DFT results

Q: What does DFT (PBEsol) give for ordered ZnSe$_{0.75}$S$_{0.25}$ in P$\bar{4}$3m, No. 215?
A: The volume is 21.6 Å³/atom.

Q: What does r2SCAN meta-GGA give for ordered SrRhGe$_{0.5}$Si$_{0.5}$ in P4mm, No. 99?
A: The unit-cell edge length a is 4.109 Å, the c lattice constant is 8.938 Å, the ρ is 5.301 g/cm³ and the mean NN distance is 2.676 Å.

Task: estimate the r2SCAN meta-GGA result for NiVO$_{4}$ in P2/c, No. 13 (-2.25% strain along [010], no Poisson relaxation).
Answer: net magnetic moment μ 0.17 Bohr magnetons per atom

Q: What does r2SCAN+D3(BJ) give for C$_{3}$I$_{3}$N$_{3}$ in R$\bar{3}$c, No. 167?
A: The calculated E$_{g}$ is 2.92 eV.

Task: estimate the r2SCAN meta-GGA result for CGe$_{13}$Si$_{2}$ in P3m1, No. 156.
Answer: ΔH$_{f}$ 0.19 eV atom⁻¹

Task: estimate the SevenNet-0 (machine-learned potential) result for Tl$_{2}$MnF$_{4}$ in I4/mmm, No. 139 (remark: doubtful: the cell is unstable against strain in DFT).
Answer: elastic stiffness coefficient c$_{11}$ 63.89 GPa, elastic stiffness coefficient c$_{12}$ 23.90 GPa, elastic stiffness coefficient c$_{13}$ 26.82 GPa, elastic stiffness coefficient c$_{33}$ 54.89 GPa and elastic stiffness coefficient c$_{44}$ -4.26 GPa

Task: estimate the HSE06 hybrid DFT result for Y$_{3}$ScGa$_{2}$Se$_{6}$ in Cm, No. 8.
Answer: electronic density of states near the Fermi level (within about 0.4 eV) 0.399 states/eV per atom

Task: estimate the r2SCAN0 result for CuZn$_{2}$AlTe$_{4}$ in Aem2, No. 39 (remark: doubtful: it includes the strain energy of another functional's geometry).
Answer: energy relative to the I$\bar{4}$2m ordering 12.08 meV per atom